Simulation summary

compound & symmetry & case & method & remark & highest phonon wavenumber at q = 0 (without LO–TO splitting) [1/cm] \\
\hline
Al3AsNP & P3m1, No. 156 & pressurized to 16 GPa & DFT (PBEsol) & without LO-TO splitting & 740 \\
Cd2Pd & P-3m1, No. 164 & - & HSE06 hybrid DFT & without LO-TO splitting & 170 \\